Within HSE06, CuMgNi₅Sc₅ (space group Cm, #8) is found to have a N(E) within ~0.4 eV of E_F of 0.499 states/eV per atom and a mixing energy relative to MgSc₅Cu₆ and MgSc₅Ni₆ in the Immm structure of 2.186 meV per atom.

B₂Ca₃Pd₉Sn (space group P-3m1, #164) was studied in mBEEF, where its N(E) within ~0.4 eV of E_F equals 0.314 states/eV per atom.

Ni₉Pd₂Pt (space group P4/mmm, #123) was studied in PBEsol, where its N(E) within ~0.4 eV of E_F equals 1.490 states/eV per atom, its spin polarization near the Fermi level equals -59.23 % and its largest atomic spin magnetic moment equals 0.730 Bohr magnetons.

Zn_Au (site 1 of 2) in Au₄BaLa (space group I-4m2, #119) (1 in every 20 substituted) was studied in PBEsol, where its N(E) within ~0.4 eV of E_F equals 0.526 states/eV per atom.

Ta substituting for Nb in NbCo4Ni (space group F-43m) (1 in 4) was studied in HISS, where its N(E) within ~0.4 eV of E_F equals 0.252 states/eV per atom, its spin polarization near the Fermi level equals 17.71 %, its total magnetic moment per cell equals 28.01 Bohr magnetons and its largest atomic spin magnetic moment equals 1.918 Bohr magnetons.

Within TM, AlSr₂Te₄ (space group P2₁/m, #11) is found to have a N(E) within ~0.4 eV of E_F of 0.080 states/eV per atom.

Cᵢ⁰ in AgSn₂ (space group I4/mmm, #139) (supercell of 27 atoms) was studied in LDA, where its N(E) within ~0.4 eV of E_F equals 0.393 states/eV per atom.

Ba_Ca⁰ in Ba₂CaIn₂Sb₄ (space group C2/m, #12) (supercell of 36 atoms) was studied in r²SCAN, where its N(E) within ~0.4 eV of E_F equals 0.217 states/eV per atom.